First-principles data

According to SevenNet-l3i5 (machine-learned potential), PbAuNaSe2 (P2/c, no. 13) has a shear modulus (Hill average) of 7.25 GPa, a Young's modulus (Hill average) of 19.03 GPa, a Poisson's ratio (Hill average) of 0.312, a longitudinal speed of sound in a polycrystal of 1.982 km/s, a transverse speed of sound in a polycrystal of 1.036 km/s and an elastic Debye temperature of 112.6 K.